SevenNet-0 (machine-learned potential) gives a neutral Ba interstitial in Ba3Ti2InO9 (P-3m1) (30-atom cell, from the pure elements) an E_f of 2.25 eV. rVV10 gives orthorhombic manganese ditelluride (Cmcm) a density of states N(E) averaged over approximately E_F ± 0.4 eV of 0.330 states/eV per atom and a largest single-site spin moment (m_max) of 3.133 μB. As measured, MnTe2 (pyrite, Pa-3) has an ordered moment of 5 μB (for Mn). r2SCAN+SOC predicts that a zinc-for-aluminum substitution in tetragonal MgY2Al (P4/mmm) (1 out of 8) has a density of states N(E) averaged over approximately E_F ± 0.4 eV of 0.686 states/eV per atom. hybrid DFT (HSE06) predicts that F substituting for C in CuBC4N4 (P-43m) (1 in 16) has a total spin moment m_s of the cell of 1 μB. hybrid DFT (HSE06) gives rhombohedral CsRbBr2F12 (R-3m) (remark: doubtful) a reciprocal of the direction-averaged inverse hole effective mass of 7.157 mₑ. DFT-LDA predicts that a neutral missing gold atom (10-fold site) in tetragonal Au5AgSb (P4/mmm) (28-atom supercell, referenced to the pure elements) (remark: doubtful: it includes the strain energy of another functional's geometry) has an E_f of 0.99 eV. DFT (PBEsol) predicts that hexagonal MgCu6Zn6 (P6/mmm) (remark: without LO-TO splitting) has a highest-frequency Γ mode without LO–TO splitting of 316 cm⁻¹. hybrid DFT (HSE06) gives the (001) facet of monoclinic beryllium diphosphide (P21/c) (film thickness 6.9 Å) a VBM depth below vacuum of 5.53 eV. hybrid DFT (HSE06) gives Ga substituting for Al (site 2 of 2) in MgAl4O7 (C2/c) (1 in 16) a computed largest eigenvalue gap in the neighborhood of the Fermi level of 6.025 eV and a computed electronic gap between occupied and empty levels of 6.025 eV. optPBE-vdW gives a neutral missing vanadium atom in a sheet of HfVS2Se2 (36-atom supercell, referenced to the pure elements) (remark: doubtful: it includes the strain energy of another functional's geometry) an E_f of 3.77 eV. DFT (r2SCAN) gives the (100) facet of orthorhombic GaAlAsSb (Pmm2) (film thickness 10.5 Å) an E_surf of 0.66 J/m². r2SCAN+rVV10 predicts that In substituting for Sn (next to 6 S) in ZrSnS2Te2 (P3m1) (1 in 8) has a density of states N(E) averaged over approximately E_F ± 0.4 eV of 0.270 states/eV per atom.